First-principles data

When As7Rb4Zn7 (space group Cmcm, No. 63) is calculated with r2SCAN+rVV10, the mean atoms-in-molecules (AIM) charge on Rb is 0.76 e, the mean atoms-in-molecules (AIM) charge on Zn is 0.52 e and the mean atoms-in-molecules (AIM) charge on As is -0.95 e.
We ran r2SCAN on FeNi2 (space group C2/m, No. 12) and found that its mean atoms-in-molecules (AIM) charge on Fe is 0.39 e and its mean atoms-in-molecules (AIM) charge on Ni is -0.19 e.
We ran r2SCAN+rVV10 on C10H10AgN3O5 (space group P-1, No. 2) and found that its mean atoms-in-molecules (AIM) charge on Ag is 0.61 e, its mean atoms-in-molecules (AIM) charge on C is 0.32 e, its mean atoms-in-molecules (AIM) charge on O is -0.83 e, its mean atoms-in-molecules (AIM) charge on N is -0.57 e and its mean atoms-in-molecules (AIM) charge on H is 0.20 e.
We ran r2SCAN+rVV10 on C16H14N2S3 (space group P-1) and found that its mean atoms-in-molecules (AIM) charge on C is 0.06 e, its mean atoms-in-molecules (AIM) charge on H is 0.08 e, its mean atoms-in-molecules (AIM) charge on N is -1.30 e and its mean atoms-in-molecules (AIM) charge on S is 0.16 e.
We ran r2SCAN on Sr2HfIrO6 (space group Fm-3m) and found that its mean atoms-in-molecules (AIM) charge on Sr is 1.64 e, its mean atoms-in-molecules (AIM) charge on Hf is 2.63 e, its mean atoms-in-molecules (AIM) charge on Ir is 1.82 e and its mean atoms-in-molecules (AIM) charge on O is -1.29 e.
We ran r2SCAN on SrAg2Zn9 (space group R-3m) and found that its mean atoms-in-molecules (AIM) charge on Sr is 1.28 e, its mean atoms-in-molecules (AIM) charge on Ag is -0.18 e and its mean atoms-in-molecules (AIM) charge on Zn is -0.10 e.
When GaIr2Y4 (space group R-3m, No. 166) is calculated with r2SCAN, the mean atoms-in-molecules (AIM) charge on Y is 1.57 e, the mean atoms-in-molecules (AIM) charge on Ir is -2.61 e and the mean atoms-in-molecules (AIM) charge on Ga is -1.05 e.
We ran r2SCAN+rVV10 on PdTe2 (space group Cmc21) and found that its mean atoms-in-molecules (AIM) charge on Pd is -0.16 e and its mean atoms-in-molecules (AIM) charge on Te is 0.08 e.
When AmBr4La (space group C2/c, No. 15) is calculated with r2SCAN+rVV10, the mean atoms-in-molecules (AIM) charge on La is 1.47 e, the mean atoms-in-molecules (AIM) charge on Am is 1.49 e and the mean atoms-in-molecules (AIM) charge on Br is -0.74 e.
We ran r2SCAN+U on AgCdCl6Mn (space group P-31c, No. 163) and found that its mean atoms-in-molecules (AIM) charge on Ag is 0.79 e, its mean atoms-in-molecules (AIM) charge on Cd is 1.23 e, its mean atoms-in-molecules (AIM) charge on Mn is 1.54 e and its mean atoms-in-molecules (AIM) charge on Cl is -0.59 e.
We ran r2SCAN+rVV10 on Rb4Pu3HfS8 (space group R-3m) and found that its mean atoms-in-molecules (AIM) charge on Rb is 0.79 e, its mean atoms-in-molecules (AIM) charge on Pu is 1.72 e, its mean atoms-in-molecules (AIM) charge on Hf is 2.23 e and its mean atoms-in-molecules (AIM) charge on S is -1.32 e.
We ran r2SCAN on F8HgRa2 (space group Immm, No. 71) and found that its mean atoms-in-molecules (AIM) charge on Ra is 1.78 e, its mean atoms-in-molecules (AIM) charge on Hg is 1.78 e and its mean atoms-in-molecules (AIM) charge on F is -0.67 e.
We ran r2SCAN on Cr2KO8Tb (space group P212121, No. 19) and found that its mean atoms-in-molecules (AIM) charge on K is 0.90 e, its mean atoms-in-molecules (AIM) charge on Tb is 2.31 e, its mean atoms-in-molecules (AIM) charge on Cr is 2.20 e and its mean atoms-in-molecules (AIM) charge on O is -0.95 e.
We ran r2SCAN+rVV10 on AgInTe2 (space group Pna21, No. 33) and found that its mean atoms-in-molecules (AIM) charge on Ag is 0.15 e, its mean atoms-in-molecules (AIM) charge on In is 0.84 e and its mean atoms-in-molecules (AIM) charge on Te is -0.49 e.
When Ca2Se5Sn2 (space group Cmc21, No. 36) is calculated with r2SCAN+rVV10, the mean atoms-in-molecules (AIM) charge on Ca is 1.53 e, the mean atoms-in-molecules (AIM) charge on Sn is 1.05 e and the mean atoms-in-molecules (AIM) charge on Se is -1.03 e.
When In2SiTe6 (space group C2/c, No. 15) is calculated with r2SCAN+rVV10, the mean atoms-in-molecules (AIM) charge on In is 0.80 e, the mean atoms-in-molecules (AIM) charge on Si is 0.87 e and the mean atoms-in-molecules (AIM) charge on Te is -0.41 e.
When OZr2 (space group Pnnm, No. 58) is calculated with r2SCAN, the mean atoms-in-molecules (AIM) charge on Zr is 0.74 e and the mean atoms-in-molecules (AIM) charge on O is -1.48 e.
When Rb2Sc2In2O7 (space group P-31m) is calculated with r2SCAN, the mean atoms-in-molecules (AIM) charge on Rb is 0.84 e, the mean atoms-in-molecules (AIM) charge on Sc is 2.11 e, the mean atoms-in-molecules (AIM) charge on In is 1.82 e and the mean atoms-in-molecules (AIM) charge on O is -1.36 e.
We ran r2SCAN on P5Sc4Zr (space group Immm, No. 71) and found that its mean atoms-in-molecules (AIM) charge on Sc is 1.70 e, its mean atoms-in-molecules (AIM) charge on Zr is 1.85 e and its mean atoms-in-molecules (AIM) charge on P is -1.73 e.
When C4H10N2 (space group P21/c, No. 14) is calculated with r2SCAN+rVV10, the mean atoms-in-molecules (AIM) charge on C is 0.36 e, the mean atoms-in-molecules (AIM) charge on H is 0.08 e and the mean atoms-in-molecules (AIM) charge on N is -1.13 e.
We ran r2SCAN on Fe4NbW (space group P-3m1, No. 164) and found that its mean atoms-in-molecules (AIM) charge on Nb is 0.90 e, its mean atoms-in-molecules (AIM) charge on W is 0.14 e and its mean atoms-in-molecules (AIM) charge on Fe is -0.26 e.
When Ba2La2OSb2 (space group I4/mmm, No. 139) is calculated with r2SCAN+rVV10, the mean atoms-in-molecules (AIM) charge on Ba is 1.22 e, the mean atoms-in-molecules (AIM) charge on La is 1.38 e, the mean atoms-in-molecules (AIM) charge on Sb is -1.89 e and the mean atoms-in-molecules (AIM) charge on O is -1.43 e.
We ran r2SCAN on CuMnPt6 (space group Fm-3m, No. 225) and found that its mean atoms-in-molecules (AIM) charge on Mn is 1.13 e, its mean atoms-in-molecules (AIM) charge on Pt is -0.27 e and its mean atoms-in-molecules (AIM) charge on Cu is 0.51 e.
When CaMg3(CO3)4 (space group R32) is calculated with r2SCAN, the mean atoms-in-molecules (AIM) charge on Ca is 1.67 e, the mean atoms-in-molecules (AIM) charge on Mg is 1.78 e, the mean atoms-in-molecules (AIM) charge on C is 2.40 e and the mean atoms-in-molecules (AIM) charge on O is -1.39 e.